Calculated properties

Al (111)/single-layer SnSe₂ junction by r2SCAN+rVV10 (remark: the sheet didn't stay whole) => unrelaxed work of separation W_sep 4.01 J/m^2, interlayer spacing at the contact 2.00 Å, contact work function 4.13 eV, vacuum level change (sheet-covered minus bare surface) 1.49 eV
W (110)/single-layer BiOBr junction by r2SCAN+rVV10 => unrelaxed work of separation W_sep 0.601 J/m^2, interlayer spacing at the contact 2.68 Å, contact work function 4.91 eV, vacuum level change (sheet-covered minus bare surface) -0.608 eV